ZrScFe7 in Cm, #8 / PBEsol / density: 7.456 g/cm³ / mean distance to the nearest neighbour: 2.490 Å / lattice constant a: 4.771 Å / lattice constant b: 8.221 Å / lattice constant c: 6.177 Å / β of the conventional cell: 104.3 °
carbon dioxide-III in Cmce, #64 / HSE06+D3 / density: 1.606 g/cm³ / mean distance to the nearest neighbour: 1.162 Å / lattice constant c: 6.560 Å / mean distance from the O site to its first shell of neighbours: 1.162 Å; vs observed: CO2 (solid, Pa-3): density = 1.562 g/cm³ (194.65 K, dry ice)
MgCd3S2Se2 in R3m, #160 / HSE06 / density: 4.569 g/cm³ / mean distance to the nearest neighbour: 2.549 Å / lattice constant a: 4.220 Å / lattice constant c: 41.27 Å / mean distance from the Mg site to its first shell of neighbours: 2.443 Å
Cu2Si3 in P-3m1, #164 / r2SCAN / density: 4.823 g/cm³ / mean distance to the nearest neighbour: 2.441 Å / lattice constant a: 3.709 Å / lattice constant c: 6.106 Å / mean distance from the Cu site to its 7 nearest neighbours: 2.457 Å
Co4PtPd4 in I4/mmm, #139 / PBEsol / density: 12.21 g/cm³ / mean distance to the nearest neighbour: 2.493 Å / lattice constant a: 7.871 Å / lattice constant c: 3.759 Å / mean distance from the Pd site to its 12 nearest neighbours: 2.659 Å
ordered Cd0.25Hg0.75S in P-43m, #215, biaxial ε∥ = +3%, (110) plane / r2SCAN / density: 6.544 g/cm³ / mean distance to the nearest neighbour: 2.582 Å / shortest distance from Hg to its first shell of neighbours: 2.591 Å / longest distance from Hg to its first shell of neighbours: 2.605 Å / strain normal to the (110) plane: -3.073 %
LaCoGaSi in Cmcm, #63 / PBEsol / density: 6.741 g/cm³ / mean distance to the nearest neighbour: 2.547 Å / lattice constant a: 4.122 Å / lattice constant b: 17.06 Å / lattice constant c: 4.142 Å / mean distance from the Co site to its 5 nearest neighbours: 2.360 Å
TaCu5 in C2/m, #12 / r2SCAN / density: 10.91 g/cm³ / mean distance to the nearest neighbour: 2.526 Å / lattice constant a: 8.770 Å / lattice constant b: 2.676 Å / lattice constant c: 7.053 Å / β of the conventional cell: 113.5 °
PbSrSc4O8 in P-31m, #162 / HSE06 / density: 4.313 g/cm³ / mean distance to the nearest neighbour: 2.072 Å / lattice constant a: 5.759 Å / lattice constant c: 8.078 Å / mean distance from the Pb site to its 12 nearest neighbours: 3.187 Å
ordered GaSe0.5S0.5 in P-3m1, #164 / r2SCAN+D3(BJ) / density: 4.529 g/cm³ / mean distance to the nearest neighbour: 2.392 Å / lattice constant a: 3.665 Å / lattice constant c: 15.79 Å / mean distance from the Ga site to its 4 nearest neighbours: 2.402 Å
Ni2CoAl3 in P3m1, #156 / r2SCAN / density: 5.658 g/cm³ / mean distance to the nearest neighbour: 2.458 Å / lattice constant a: 2.697 Å / lattice constant c: 11.99 Å / mean distance from the Co site to its 12 nearest neighbours: 2.602 Å
Sr3In3Ge2TaO14 in P321, #150 / HSE06 / density: 5.602 g/cm³ / mean distance to the nearest neighbour: 1.958 Å / lattice constant a: 8.605 Å / lattice constant c: 5.350 Å / mean distance from the In site to its 4 nearest neighbours: 2.055 Å
Na2Cu2CaBi2 in R-3m / r2SCAN / density: 6.048 g/cm³ / mean distance to the nearest neighbour: 2.907 Å / lattice constant a: 4.649 Å / lattice constant c: 27.77 Å / mean distance from the Cu site to its 3 nearest neighbours: 2.688 Å
Ta5NbC2As2 in Amm2 / r2SCAN / density: 13.21 g/cm³ / mean distance to the nearest neighbour: 2.262 Å / lattice constant a: 8.161 Å / lattice constant b: 3.340 Å / lattice constant c: 10.80 Å / mean distance from the Ta site to its 2 nearest neighbours: 2.204 Å
MnFe3Pb4 in R3, #146 / PBEsol / density: 11.63 g/cm³ / mean distance to the nearest neighbour: 2.642 Å / lattice constant a: 7.939 Å / lattice constant c: 8.248 Å / mean distance from the Pb site to its 13 nearest neighbours: 3.103 Å
Cu2CdGeTe4 in Ama2, #40 / r2SCAN / density: 5.889 g/cm³ / mean distance to the nearest neighbour: 2.595 Å / lattice constant a: 8.786 Å / lattice constant b: 8.676 Å / lattice constant c: 12.17 Å; vs observed: Cu2CdGeTe4 (stannite, I-42m): density = 6.12 g/cm³ (300 K, X-ray)
La2NP in P4/nmm, #129 / r2SCAN / density: 5.535 g/cm³ / mean distance to the nearest neighbour: 2.536 Å / lattice constant a: 4.629 Å / lattice constant c: 9.037 Å / mean distance from the P site to its 14 nearest neighbours: 3.531 Å
Zr2PdS6 in P-1, #2 / HSE06+D3 / density: 4.218 g/cm³ / mean distance to the nearest neighbour: 2.317 Å / lattice constant a: 3.448 Å / lattice constant b: 5.968 Å / lattice constant c: 9.920 Å / mean distance from the Zr site to its 7 nearest neighbours: 2.619 Å
Mg3HgZn4S8 in P3m1 / HSE06 / density: 3.787 g/cm³ / mean distance to the nearest neighbour: 2.386 Å / lattice constant a: 3.942 Å / lattice constant c: 25.79 Å / mean distance from the S site to its 4 nearest neighbours: 2.417 Å
Sn4Cd4Te3Se5 in Cmm2, #35 / r2SCAN+rVV10 / density: 5.692 g/cm³ / mean distance to the nearest neighbour: 2.766 Å / lattice constant a: 8.923 Å / lattice constant b: 9.056 Å / lattice constant c: 12.29 Å / mean distance from the Cd site to its 8 nearest neighbours: 2.974 Å
hafnium germanate in Cmmm, #65 / r2SCAN / density: 8.002 g/cm³ / mean distance to the nearest neighbour: 1.932 Å / lattice constant a: 6.486 Å / lattice constant b: 6.623 Å / lattice constant c: 3.044 Å / mean distance from the Hf site to its 6 nearest neighbours: 2.058 Å
InGa4N4Sb in Cm, #8 / r2SCAN / density: 6.429 g/cm³ / mean distance to the nearest neighbour: 2.039 Å / lattice constant a: 11.92 Å / lattice constant b: 3.279 Å / lattice constant c: 8.818 Å / β of the conventional cell: 121.0 °
AgFeBr2I2 in C2, #5 / HSE06 / density: 3.952 g/cm³ / mean distance to the nearest neighbour: 2.494 Å / lattice constant a: 9.052 Å / lattice constant b: 11.45 Å / lattice constant c: 6.392 Å / β of the conventional cell: 132.9 °
V2MoTiN4 in P-6m2, #187 / r2SCAN / density: 6.772 g/cm³ / mean distance to the nearest neighbour: 2.090 Å / lattice constant a: 2.821 Å / lattice constant c: 10.74 Å / mean distance from the Ti site to its 6 nearest neighbours: 2.140 Å